otherwise bare Si(001)-(2×1), reaction Br* + H* → HBr(g) (recombinative desorption) at facing atoms of two dimer rows (Ge-Br and Ge-H), surface cell area 2.36 nm² by r2SCAN+rVV10 (remark: a bare dimer is flat rather than buckled in some state; a state with two lone dangling bonds may have a lower, spin-polarized form) → change in the reaction energy on including ZPE, with the products fully separated -0.08 eV
hydrogen-terminated silicon (111) with one Si-H bond per top-layer atom, etch step (*Si)3SiBr + Br2(g) → (*Si)2SiBr2 + *SiBr (Br2 breaking the Si-Si back bond), 1.15 nm² supercell by r2SCAN+rVV10 (remark: a ligand bridges two atoms, which the equation doesn't show; other bonds change too) → ΔZPE of reaction, from isolated reactants to product 0.00 eV
amorphous SiO2 surface bearing 4.1 OH groups per nm², reaction O-H* + O-SiH2(NEt2)* → (O)2SiH2* + HNEt2 (later ligand exchange; following O-H* + SiH2(NEt2)2 → O-SiH2(NEt2)* + HNEt2; the grafted Si is bonded to one O of the surface), surface cell area 1.45 nm² by r2SCAN+rVV10 (remark: may be largely strain; one patch of a glass that a learned potential made) → change in the reaction energy on including ZPE, with the products fully separated 0.01 eV
non-crystalline Si3N4 with surface concentrations [NH2] = 4.3 nm⁻² and [NH] = 4.3 nm⁻², etch step (*N)SiF3 + HF(g) + NH3(g) → *NH + NH3(g) + SiF4(g) (HF breaking the last Si-N back bond, with NH3 as the proton's relay; once the site has reacted with 2 HF; the site also has a dative bond to *NH2), pentacoordinate Si, starting bonds 1.61/1.61/1.63 Å to F and 1.73/2.15 Å to N, dissociation of the 1.73 Å bond, 1.16 nm² per cell by r2SCAN+rVV10 (remark: its edge-sharing tetrahedra may be unusually reactive; one patch of a glass that a learned potential made; one site of one small amorphous model; the surface is metastable, as it has a lower form) → ZPVE term in ΔEr (sep. reactants → sep. products) 0.06 eV
bare W(110) facet, reaction SiHMe3 → SiMe3* + H* (dissociative adsorption), surface cell area 1.13 nm² by r2SCAN+rVV10 → ΔZPE of reaction (separated reactants → product) -0.04 eV
amorphous InGaZnO4 with a surface OH concentration of 6.9 × 10¹⁴ cm⁻², etch step HCl(g) → Cl (held as an anion, near the surface but with no covalent bond to it) + H (on 1 O) (HCl splitting its H-Cl bond, starting over Ga and O), surface unit cell of 1.16 nm² by r2SCAN+rVV10 (remark: one patch of a glass that a learned potential made; the surface is metastable, as it has a lower form) → ΔZPE of reaction (separated reactants → product) 0.14 eV